Er15Ga2Si14 in Imm2
functional: r2SCAN+rVV10
bulk modulus: 100 GPa

Ti4Ru7As6 in Im-3m
functional: r2SCAN meta-GGA
formation energy: -0.58 eV/atom

MgAg4 in I4/m
functional: r2SCAN meta-GGA
volume: 17.4 Å³/atom

HfSnO4 in Cmmm
functional: GGA-PBEsol
calculated band gap: 2.30 eV